Simulation summary

BaSrZnO3 (space group Imm2, No. 44), P = 3 GPa by PET-OMat-S (machine-learned potential) -> mean atomic volume 16.4 Å³/atom
PbSnSSe (space group Pmm2) by PET-OMat-S (machine-learned potential) -> ΔH_f -0.48 eV per atom